First-principles data

[EAM (force field)] Fe-Au compound FeAu₅ (C2/m, No. 12): isotropic shear modulus μ (Hill approximation) = 37.87 GPa, E_Hill = 105.9 GPa, ω_max(Γ) of the simulation cell = 180.3 cm^-1, isotropic Poisson ratio (VRH) = 0.399, vL (polycrystal) = 3.529 km/s, aggregate shear-wave velocity VS = 1.450 km/s
[EAM (force field)] Co-Pt-Ni compound CoPtNi₃ (R3m, No. 160): isotropic shear modulus μ (Hill approximation) = 63.51 GPa, E_Hill = 170.5 GPa, elastic tensor component C11 = 285.7 GPa, elastic tensor component C12 = 141.5 GPa, elastic tensor component C13 = 119.1 GPa, elastic tensor component C33 = 293.9 GPa
[MACE-MPA-0 (machine-learned potential)] BiCs₄Cu₂Sb (Amm2, No. 38): isotropic shear modulus μ (Hill approximation) = 4.57 GPa, E_Hill = 12.24 GPa, isotropic Poisson ratio (VRH) = 0.339
[PET-OMat-S (machine-learned potential)] Co₃Ge₂Ru₃Si (P6̄2m, No. 189): isotropic shear modulus μ (Hill approximation) = 42.63 GPa, E_Hill = 119.2 GPa, elastic tensor component C11 = 258.1 GPa, elastic tensor component C12 = 208.8 GPa, elastic tensor component C13 = 162.2 GPa, elastic tensor component C33 = 208.2 GPa
[LC-ωPBE] Lu₂Po₆Rb₃Sc (C2/m, No. 12): isotropic shear modulus μ (Hill approximation) = 18.40 GPa, E_Hill = 45.84 GPa, ω_max(Γ) of the simulation cell = 202.7 cm^-1, mixing energy relative to RbScPo₂ and RbLuPo₂ in the R3̄m structure = 2.353 meV per atom, isotropic Poisson ratio (VRH) = 0.246, vL (polycrystal) = 2.780 km/s
[MACE-MPA-0 (machine-learned potential)] ordered IrRhZnAl₀.₇₅In₀.₂₅ (P4̄2m, No. 111): isotropic shear modulus μ (Hill approximation) = 88.20 GPa, E_Hill = 228.8 GPa, ω_max(Γ) of the simulation cell = 311.4 cm^-1, mixing energy relative to IrRhZnAl and IrRhZnIn in the P4̄3m structure = 17.22 meV per atom, isotropic Poisson ratio (VRH) = 0.297, vL (polycrystal) = 5.046 km/s
[PET-OMat-S (machine-learned potential)] indium copper aluminum germanide In₃CuAl₃Ge₂ (P6̄2m, No. 189): isotropic shear modulus μ (Hill approximation) = 21.42 GPa, E_Hill = 56.92 GPa, elastic tensor component C11 = 85.42 GPa, elastic tensor component C12 = 46.77 GPa, elastic tensor component C13 = 40.53 GPa, elastic tensor component C33 = 74.08 GPa
[PET-OMAD-S (machine-learned potential)] AsSb₂Sn₃ (I4/mmm, No. 139): isotropic shear modulus μ (Hill approximation) = 25.86 GPa, E_Hill = 67.54 GPa, elastic tensor component C11 = 91.51 GPa, elastic tensor component C12 = 56.04 GPa, elastic tensor component C13 = 26.01 GPa, elastic tensor component C33 = 122.5 GPa
[hybrid DFT (HSE06)] ordered CdGeP₁.₅As₀.₅ (C2, No. 5): isotropic shear modulus μ (Hill approximation) = 38.16 GPa, E_Hill = 97.16 GPa, isotropic Poisson ratio (VRH) = 0.273, vL (polycrystal) = 5.032 km/s, aggregate shear-wave velocity VS = 2.812 km/s, ΘD (elastic) = 327.1 K
[vdW-DF3-opt1] STe (C2, No. 5) (remark: doubtful: it relaxed to a cell whose proportions differ from the given one's by over 8%): isotropic shear modulus μ (Hill approximation) = 16.25 GPa, E_Hill = 40.87 GPa, isotropic Poisson ratio (VRH) = 0.258
[SevenNet-l3i5 (machine-learned potential)] Ru-Co-Ni-Cu compound RuCo₂Ni₃Cu₂ (C2/m, No. 12): isotropic shear modulus μ (Hill approximation) = 77.56 GPa, E_Hill = 208.4 GPa, ω_max(Γ) of the simulation cell = 288.3 cm^-1, mixing energy relative to RuNi₅Cu₂ and RuCo₅Cu₂ in the Immm structure = 0.200 meV per atom, isotropic Poisson ratio (VRH) = 0.344, vL (polycrystal) = 5.878 km/s
[EAM (force field)] Co-Ni-Cu compound Co₆NiCu₃ (P3m1, No. 156): isotropic shear modulus μ (Hill approximation) = 64.42 GPa, E_Hill = 169.9 GPa, elastic tensor component C11 = 252.1 GPa, elastic tensor component C12 = 133.1 GPa, elastic tensor component C13 = 86.23 GPa, elastic tensor component C33 = 289.7 GPa
[MACE-MPA-0 (machine-learned potential)] Ac (Fm-3m): isotropic shear modulus μ (Hill approximation) = 20.17 GPa, E_Hill = 50.14 GPa, elastic tensor component C11 = 54.48 GPa, elastic tensor component C12 = 21.49 GPa, elastic tensor component C44 = 23.08 GPa, isotropic Poisson ratio (VRH) = 0.243
[SevenNet-0 (machine-learned potential)] Ga5As4Sb (I-4m2): isotropic shear modulus μ (Hill approximation) = 22.30 GPa, E_Hill = 58.60 GPa, elastic tensor component C11 = 85.91 GPa, elastic tensor component C12 = 30.62 GPa, elastic tensor component C13 = 40.69 GPa, elastic tensor component C33 = 75.92 GPa
[SevenNet-0 (machine-learned potential)] A15 NiV₃: isotropic shear modulus μ (Hill approximation) = 42.00 GPa, E_Hill = 115.8 GPa, elastic tensor component C11 = 212.1 GPa, elastic tensor component C12 = 131.9 GPa, elastic tensor component C44 = 43.33 GPa, isotropic Poisson ratio (VRH) = 0.378
[PET-OMat-S (machine-learned potential)] V-Pd compound VPd (P4/nmm, No. 129): isotropic shear modulus μ (Hill approximation) = 27.17 GPa, E_Hill = 77.59 GPa, elastic tensor component C11 = 203.5 GPa, elastic tensor component C12 = 197.2 GPa, elastic tensor component C13 = 155.2 GPa, elastic tensor component C33 = 202.0 GPa
[MACE-MPA-0 (machine-learned potential)] cesium thallium chloride Cs₄TlCl₅ (I4, No. 79): isotropic shear modulus μ (Hill approximation) = 5.54 GPa, E_Hill = 14.43 GPa, elastic tensor component C11 = 24.83 GPa, elastic tensor component C12 = 8.44 GPa, elastic tensor component C13 = 5.73 GPa, elastic tensor component C33 = 20.55 GPa
[DFT-PBEsol] O₂SW (P4/mmm, No. 123): isotropic shear modulus μ (Hill approximation) = 92.64 GPa, E_Hill = 237.4 GPa, isotropic Poisson ratio (VRH) = 0.281, vL (polycrystal) = 7.082 km/s, aggregate shear-wave velocity VS = 3.908 km/s, ΘD (elastic) = 504.6 K
[SG4] As₂BiGa₄P (P4̄2m, No. 111): isotropic shear modulus μ (Hill approximation) = 33.42 GPa, E_Hill = 85.24 GPa, ω_max(Γ) of the simulation cell = 312.7 cm^-1, mixing energy relative to Ga₄As₃Bi and Ga₄P₃Bi in the P4̄3m structure = 2.637 meV per atom, isotropic Poisson ratio (VRH) = 0.275, vL (polycrystal) = 4.306 km/s
[PET-OMat-S (machine-learned potential)] ordered Zr₂Ge₀.₅Si₀.₅ (P4/mcc, No. 124): isotropic shear modulus μ (Hill approximation) = 86.92 GPa, E_Hill = 210.5 GPa, elastic tensor component C11 = 220.3 GPa, elastic tensor component C12 = 65.37 GPa, elastic tensor component C13 = 72.05 GPa, elastic tensor component C33 = 232.3 GPa
[DFT-PBEsol] CSc₂Sn₂Y₂ (I4/mmm, No. 139): isotropic shear modulus μ (Hill approximation) = 53.37 GPa, E_Hill = 131.5 GPa, elastic tensor component C11 = 183.6 GPa, elastic tensor component C12 = 43.10 GPa, elastic tensor component C13 = 29.37 GPa, elastic tensor component C33 = 168.0 GPa
[B3LYP] CaO₃Si (Cmcm, No. 63): isotropic shear modulus μ (Hill approximation) = 141.4 GPa, E_Hill = 343.2 GPa, isotropic Poisson ratio (VRH) = 0.214, vL (polycrystal) = 9.804 km/s, aggregate shear-wave velocity VS = 5.915 km/s, ΘD (elastic) = 917.9 K [experiment: CaO3Si (wollastonite, P-1): longitudinal speed of sound 7.48 km/s, transverse speed of sound 4.26 km/s, Debye temperature 594 K (from elastic constants)]
[SevenNet-0 (machine-learned potential)] AsLi₂S₄Tl (I4̄2m, No. 121) (remark: doubtful: it relaxed to a cell whose proportions differ from the given one's by over 8%): isotropic shear modulus μ (Hill approximation) = 7.85 GPa, E_Hill = 21.08 GPa, elastic tensor component C11 = 42.62 GPa, elastic tensor component C12 = 20.66 GPa, elastic tensor component C13 = 18.52 GPa, elastic tensor component C33 = 20.01 GPa
[PET-OMAD-S (machine-learned potential)] niobium gold selenide NbAuSe₂ (P6₃/mmc, No. 194): isotropic shear modulus μ (Hill approximation) = 31.34 GPa, E_Hill = 84.40 GPa, elastic tensor component C11 = 112.1 GPa, elastic tensor component C12 = 48.13 GPa, elastic tensor component C13 = 69.87 GPa, elastic tensor component C33 = 330.1 GPa
[DFT-PBEsol] K-Cd-Bi compound K₄CdBi₂ (R3̄m, No. 166): isotropic shear modulus μ (Hill approximation) = 5.26 GPa, E_Hill = 13.73 GPa, elastic tensor component C11 = 21.75 GPa, elastic tensor component C12 = 6.57 GPa, elastic tensor component C13 = 5.40 GPa
[PET-MAD-S 1.6 (machine-learned potential)] At₆Cs₂Po (Fm3̄m, No. 225): isotropic shear modulus μ (Hill approximation) = 4.90 GPa, E_Hill = 12.22 GPa, elastic tensor component C11 = 12.62 GPa, elastic tensor component C12 = 5.81 GPa, elastic tensor component C44 = 6.24 GPa, isotropic Poisson ratio (VRH) = 0.248
[MACE-MPA-0+D3(BJ) (machine-learned potential)] Ga₄In₂S₃Te₃ (Cm, No. 8): isotropic shear modulus μ (Hill approximation) = 14.85 GPa, E_Hill = 37.63 GPa, isotropic Poisson ratio (VRH) = 0.267
[MACE-MPA-0 (machine-learned potential)] Ba-Sr-Ca compound Ba₂Sr₆Ca (C2/m, No. 12): isotropic shear modulus μ (Hill approximation) = 6.01 GPa, E_Hill = 15.58 GPa, isotropic Poisson ratio (VRH) = 0.297, vL (polycrystal) = 2.718 km/s, aggregate shear-wave velocity VS = 1.461 km/s, ΘD (elastic) = 127.6 K
[PET-MAD-S 1.6 (machine-learned potential)] Ta-Au-Ag compound TaAuAg (P4/nmm, No. 129): isotropic shear modulus μ (Hill approximation) = 22.86 GPa, E_Hill = 64.73 GPa, elastic tensor component C11 = 157.9 GPa, elastic tensor component C12 = 103.9 GPa, elastic tensor component C13 = 114.3 GPa, elastic tensor component C33 = 179.6 GPa
[SevenNet-0 (machine-learned potential)] ordered AlAs₀.₃₇₅P₀.₁₂₅Sb₀.₅ (C2, No. 5): isotropic shear modulus μ (Hill approximation) = 23.87 GPa, E_Hill = 63.44 GPa, ω_max(Γ) of the simulation cell = 354.6 cm^-1, mixing energy relative to Al₂AsSb and Al₂PSb in the I4̄2d structure = 2.136 meV per atom, isotropic Poisson ratio (VRH) = 0.329, Vickers hardness (empirical model) = 3.605 GPa
[PET-MAD-S 1.6 (machine-learned potential)] ordered In₀.₇₅Ga₀.₂₅Sb (Amm2, No. 38): isotropic shear modulus μ (Hill approximation) = 14.65 GPa, E_Hill = 39.29 GPa, ω_max(Γ) of the simulation cell = 200.1 cm^-1, isotropic Poisson ratio (VRH) = 0.341, Vickers hardness (empirical model) = 2.212 GPa, vL (polycrystal) = 3.383 km/s
[PET-OMAD-S (machine-learned potential)] Au₂BaSe₄Si (I222, No. 23): isotropic shear modulus μ (Hill approximation) = 7.35 GPa, E_Hill = 20.53 GPa, isotropic Poisson ratio (VRH) = 0.396, vL (polycrystal) = 2.485 km/s, aggregate shear-wave velocity VS = 1.033 km/s, ΘD (elastic) = 116.9 K